{"formula": "CaGe", "sg": "Cmcm, No. 63", "case": "(010)-oriented surface", "xc": "r2SCAN meta-GGA", "work function [eV]": 1.99}
{"formula": "NiAsO₃", "sg": "P2₁/c, No. 14", "xc": "r²SCAN+U", "largest atomic moment [μB]": 1.70, "magnetisation [T]": 0.00, "lead of parallel spins over the best other order [meV per magnetic atom]": -12}
{"formula": "1T-silicon ditelluride", "xc": "r²SCAN, for the best-conducting or the mean polarisation", "remark": "above a zero of ε1 at 1.17 eV that is too damped to count", "energy of the lowest plasmon for the best-conducting or the mean polarisation [eV]": 17.67}
{"formula": "digallium selenide", "sg": "P3̄m1, No. 164", "xc": "r²SCAN+rVV10", "computed band gap [eV]": 0.00}
{"formula": "Ti₄CN", "sg": "Imma, No. 74", "case": "(211)-oriented surface", "xc": "r2SCAN meta-GGA", "surface energy [J/m²]": 2.35}
{"formula": "Hf₂CoAl₈", "sg": "P4/mmm, No. 123", "xc": "r²SCAN, from the Fermi surface", "mean plasma frequency [eV]": 4.46}
{"formula": "Na₂PtS₂", "sg": "Cmc2₁, No. 36", "xc": "HSE06+D3", "volume [Å³ per atom]": 18.6}
{"formula": "beta-gallium sesquioxide", "xc": "r²SCANh", "energy of formation [eV per atom]": -2.11, "observed": "formation enthalpy -1083.3 kJ/mol (298 K)"}
{"formula": "LiAsF₆·H₂O", "sg": "Imma, No. 74", "case": "(121)-oriented surface", "xc": "r²SCAN+rVV10", "surface energy [J/m²]": 0.29}
{"formula": "CaCuAs", "sg": "P6₃/mmc, No. 194", "xc": "r2SCAN meta-GGA", "volume [Å³ per atom]": 19.8}
{"formula": "In2TeSe4", "sg": "I4/m", "xc": "r²SCAN+rVV10", "lattice thermal conductivity in its best direction at 300 K by the Boltzmann equation in r2SCAN [W/(m K)]": 3.94}
{"formula": "La₃In₅O₁₂", "sg": "Ia3̄d, No. 230", "xc": "r2SCAN meta-GGA", "electronic permittivity by r2SCAN": 4.21}